We ran r2SCAN shifted to the HSE06 gap on monoclinic Ba₂TiOF₆ in Cc, #9 and found that its optical absorption edge at 1 μm⁻¹ (direct transitions only) is 5.89 eV, its calculated absorption onset energy minus bandgap is 0.03 eV, its optical absorption edge at 10 μm⁻¹ (direct transitions only) is 5.99 eV, its optical absorption coefficient for vertical transitions at a wavelength of 589 nm is 0.00 per μm and its ideal PCE at 0.5 μm absorber thickness (direct transitions only) is 0.0 %.